DFT results

Crystal	Symmetry	System	Method	Result	experiment
rhombohedral Fe6PbSi	R-3m	-	BEEF-vdW	density of states within about 0.2 eV of the Fermi energy 0.815 states/eV per atom; near-EF spin polarization -20.86 %; maximum atom-resolved spin moment 2.469 Bohr magnetons	-
orthorhombic FePd2PtNi4	Pmmm	in the unit cell of FeCo2PtNi4	DFT-PBEsol	density of states within about 0.2 eV of the Fermi energy 1.118 states/eV per atom; near-EF spin polarization -44.98 %; shear modulus (VRH average) 128.5 GPa; Young's modulus E in the Hill approximation 343.2 GPa; maximum atom-resolved spin moment 2.810 Bohr magnetons; ν_VRH 0.335	-
Heusler Co2FeGe	Fm-3m	-	DFT-PBEsol	density of states within about 0.2 eV of the Fermi energy 1.237 states/eV per atom; average electron speed at the Fermi level 2.033 10⁵ m/s; near-EF spin polarization -69.36 %; shear modulus (VRH average) 70.95 GPa; Young's modulus E in the Hill approximation 191.3 GPa; elastic tensor component C11 250.5 GPa	-
D03 triiron aluminide	-	-0.75% strain applied along the [110] axis	HSEsol	density of states within about 0.2 eV of the Fermi energy 0.510 states/eV per atom; near-EF spin polarization -53.51 %; maximum atom-resolved spin moment 2.881 Bohr magnetons	unstrained Fe3Al (Fm-3m): ordered moment = 1.46 μB (for Fe, Fe II site, average)